Formula	Symmetry	System	Method	Remark	Result
CrTi3N4	R-3m	point defect Ti_Cr[0], 32-atom cell, chemical potentials of the pure elements	mBEEF	doubtful: it includes the strain energy of another functional's geometry	formation energy E_f -1.93 eV
CuHfSiAs	P4/nmm	(100)-oriented surface, slab thickness = 7.2 Å	HSE06	-	density of states within about 0.2 eV of the Fermi energy 0.324 states/eV per atom
Al4Cu	R-3m	(11-20)-oriented surface, slab thickness = 11.2 Å	HSE06	-	calculated electronic band gap 0.00 eV
TaLiNa2S4	P-42m	point defect V_Li[0], 32 atoms per supercell	PBEsol	-	cell spin magnetic moment 1 μB; largest on-site spin moment 0.117 μB
AuBa2O2Br	R-3m	-	r2SCAN	-	enthalpy of formation -2.24 eV per atom
Ag2Pd5Nb	I4/mmm	point defect In_Pd (next to 4 Ag, 2 Nb and 6 Pd), 1/20 substitution	r2SCAN	-	a 3.982 Å; c 16.03 Å; ⟨d⟩ from the doped site to its 12 NNs 2.858 Å; change in average atomic volume 1.293 %
VNbI6	P-31m	point defect Vac_I[0], 24-atom cell, chemical potentials of the pure elements	r2SCAN+rVV10	-	formation energy E_f 2.32 eV
Nb3TaBaO6	I4/mmm	-	r2SCAN	-	V/N 13.1 Å³ per atom